Computed values

According to MACE-MPA-0 (machine-learned potential), NaLiRu2O4 (space group No. 43) has a formation energy from the elements of -1.15 eV atom⁻¹.
At the hybrid DFT (HSE06) level, a neutral vacant silver site (site 2 of 3) in Ba2Ag4SnGe3 (space group No. 115) (40 atoms/cell) shows a density of electronic states g(E) within roughly 0.4 eV on either side of the Fermi level of 0.443 states/eV per atom.
At the DFT (PBEsol) level, the (100) surface plane of TaNb7 (space group No. 139) (4.6 Å slab) (remark: doubtful) shows a density of electronic states g(E) within roughly 0.2 eV on either side of the Fermi level of 1.324 states/eV per atom.
According to rev-vdW-DF2, ScRh6As4 (space group No. 187) has a density of electronic states g(E) within roughly 0.4 eV on either side of the Fermi level of 0.555 states/eV per atom.
According to hybrid DFT (HSE06), a neutral vacant selenium site (next to 1 Cu, 1 Sc and 2 Zr) in ScCuZrSe4 (space group No. 74) (28 atoms per supercell, pure elements as reference) (remark: doubtful: it includes the strain energy of another functional's geometry) has a ΔEf of 3.85 eV.
At the r2SCAN-L level, manganese at the germanium position in spinel Ni2GeO4 (1/8 substitution) shows a net spin magnetic moment per cell of 33 Bohr magnetons and a largest local magnetic moment (spin contribution) of 1.606 Bohr magnetons.
According to HSE12s+SOC, the (10-10) surface plane of Rb2LiRhBr6 (space group No. 164) (12.6 Å slab) (remark: doubtful: it includes the strain energy of another functional's geometry) has a surface formation energy of 0.09 J/m2.
At the DFT (PBEsol) level, W9Tl2Si16 (space group No. 1) (dopants on nearby sites) (remark: doubtful) shows a pair interaction energy E_int (negative values indicate attraction) of -0.364 eV.
At the DFT (LDA) level, gold at the cadmium position (site 1 of 3) in Cd3HgSe4 (space group No. 6) (1/12 substitution) (remark: doubtful) shows a net spin magnetic moment per cell of 0.040 Bohr magnetons and a largest local magnetic moment (spin contribution) of 0.008 Bohr magnetons.
At the DFT (PBEsol) level, the (110) surface of Mn2Fe3Pd3Ni2 (space group P4mm) (7.6 Å film) (remark: not the ground state) shows an avg. NN distance rNN of 2.487 Å, a vertical distance between the film's topmost and bottommost nuclei of 6.292 Å and a shortest interatomic distance d_min of 2.341 Å.
At the DD-r2SCANH level, SnHfGe2O7 (space group No. 5) shows a calculated largest energy gap near the Fermi level of 4.926 eV and a calculated ε(lowest unoccupied) − ε(highest occupied) of 4.926 eV.
At the MS-PBEl level, Cd4Sn3GeAs8 (space group C2) shows a volume per atom of 28.0 Å3/atom.
At the DFT (r2SCAN) level, cobalt at the nickel position (12-fold site) in CeNi9Si2 (space group No. 141) (1/18 substitution) shows a density of electronic states g(E) within roughly 0.4 eV on either side of the Fermi level of 1.077 states/eV per atom.
According to DFT (r2SCAN), the (010) surface plane of Co2PtNi4 (space group No. 44) (5.2 Å slab) (remark: doubtful: it includes the strain energy of another functional's geometry) has a surface formation energy of 2.39 J/m2.
According to PET-MAD-S 1.6 (machine-learned potential), the (010) surface of Y2RhSi2 (space group C2/m) (6.3 Å film) has a surface formation energy of 1.78 J/m2.
At the DFT (r2SCAN) level, the (110) surface plane of Y2ZrAs3 (space group No. 139) (8.4 Å slab) shows a density of electronic states g(E) within roughly 0.2 eV on either side of the Fermi level of 0.270 states/eV per atom.